Computed values

gas-phase reaction BH2(OEt) → BH2 + OEt | a collision-limit estimate on ωB97M(2)//PBE0-D3(BJ) (remark: not checked against measurements) | log10(k∞,max/s⁻¹) at 200 °C -46.1 | log10(k∞,max/s⁻¹) at 300 °C -34.7 | log10(k∞,max/s⁻¹) at 400 °C -26.7
gas-phase reaction AlEt3(PMe3) → AlEt3 + PMe3 | a collision-limit estimate on PBE0-D3(BJ) (remark: not checked against measurements) | log10(k∞,max/s⁻¹) at 200 °C 7.3 | log10(k∞,max/s⁻¹) at 300 °C 9.3 | log10(k∞,max/s⁻¹) at 400 °C 10.7
gas-phase reaction GaMe2(OPh) → GaMe2 + OPh | a collision-limit estimate on r2SCAN-D4//PBE0-D3(BJ) (remark: not checked against measurements) | log10(k∞,max/s⁻¹) at 200 °C -16.6 | log10(k∞,max/s⁻¹) at 300 °C -10.4 | log10(k∞,max/s⁻¹) at 400 °C -6.0
the gas-phase reaction BMe3(NH2Me) → BMe3 + MeNH2 | a collision-limit estimate on r2SCAN-D4//PBE0-D3(BJ) (remark: not checked against measurements) | log10(k∞,max/s⁻¹) at 200 °C 11.4 | log10(k∞,max/s⁻¹) at 300 °C 12.7
gas-phase reaction Pd(PMe3)2 → Pd(PMe3) + PMe3 | a collision-limit estimate on ωB97M-V//PBE0-D3(BJ) (remark: not checked against measurements) | log10(k∞,max/s⁻¹) at 200 °C 1.6 | log10(k∞,max/s⁻¹) at 300 °C 4.5 | log10(k∞,max/s⁻¹) at 400 °C 6.5
the gas-phase reaction Ca(dmamp)2 → Ca(dmamp) + dmamp, dmamp: 1-dimethylamino-2-methyl-2-propoxo | a collision-limit estimate on PBE0-D3(BJ) (remark: not checked against measurements) | log10(k∞,max/s⁻¹) at 200 °C -26.5 | log10(k∞,max/s⁻¹) at 300 °C -18.3 | log10(k∞,max/s⁻¹) at 400 °C -12.4
the gas-phase reaction Pd(mmp)2 → Pd(mmp) + mmp, mmp: 1-methoxy-2-methyl-2-propoxo | a collision-limit estimate on CCSD(T)//PBE0-D3(BJ) (remark: not checked against measurements) | log10(k∞,max/s⁻¹) at 200 °C -16.6 | log10(k∞,max/s⁻¹) at 300 °C -9.8 | log10(k∞,max/s⁻¹) at 400 °C -5.0
gas-phase reaction Fe(chd)(CO)3 → Fe(CO)3 + chd, chd: 1,3-cyclohexadiene | a collision-limit estimate on CCSD(T)//PBE0-D3(BJ) (remark: not checked against measurements; a large T1 diagnostic) | log10(k∞,max/s⁻¹) at 200 °C -14.1 | log10(k∞,max/s⁻¹) at 300 °C -7.9 | log10(k∞,max/s⁻¹) at 400 °C -3.5
the gas-phase reaction ScCp2Br → ScCp2 + Br | a collision-limit estimate on ωB97M-V//PBE0-D3(BJ) (remark: not checked against measurements; unsure, as CCSD(T) disagrees) | log10(k∞,max/s⁻¹) at 200 °C -28.3 | log10(k∞,max/s⁻¹) at 300 °C -20.5 | log10(k∞,max/s⁻¹) at 400 °C -14.9
gas-phase reaction SnH2(PMe3) → SnH2 + PMe3 | a collision-limit estimate on ωB97M-V//PBE0-D3(BJ) (remark: not checked against measurements) | log10(k∞,max/s⁻¹) at 200 °C 4.7 | log10(k∞,max/s⁻¹) at 300 °C 6.8 | log10(k∞,max/s⁻¹) at 400 °C 8.3
the gas-phase reaction Ge(CH2Ph)Cl3 → GeCl3 + CH2Ph | a collision-limit estimate on ωB97M(2)//PBE0-D3(BJ) (remark: not checked against measurements) | log10(k∞,max/s⁻¹) at 200 °C -12.3 | log10(k∞,max/s⁻¹) at 300 °C -6.6 | log10(k∞,max/s⁻¹) at 400 °C -2.6
the gas-phase reaction YCl2(NEtMe) → YCl2 + NEtMe | a collision-limit estimate on CCSD(T)//PBE0-D3(BJ) (remark: not checked against measurements) | log10(k∞,max/s⁻¹) at 200 °C -21.9 | log10(k∞,max/s⁻¹) at 300 °C -14.7 | log10(k∞,max/s⁻¹) at 400 °C -9.6